Calculated properties

When a top Ni atom (originally bonded to 5 Cl) carrying 2 Me2amd (the surface has 2 Cl fewer; Me2amd = N,N'-dimethylacetamidinate) on NiCl2(10-14) (1.44 nm² cell) is calculated with r2SCAN+rVV10, the atomic charge of Ni from Bader analysis is 1.14 e, the total Bader charge of the ligands is -0.85 e, the Ni atom outward displacement is 0.45 Å, the shortest bond distance from the Ni atom to the surface is 2.43 Å and the number of surface bonds retained by the Ni atom is 3.